Calculated properties

crystal & space group & system & method & computed band-gap energy [eV] \\
\hline
VTe2 & R3m & at p = 1 GPa & LDA & 0.0 \\
Ga6AlAsSb6 & R3m & biaxially strained by +2% in the (0001) plane, cell otherwise fixed & r²SCAN & 0.0 \\
Y6WO12 & R-3 & - & HSE06 & 4.5 \\
C6H2F4O2 & P2_1/c & at p = 3 GPa & LDA & 2.7 \\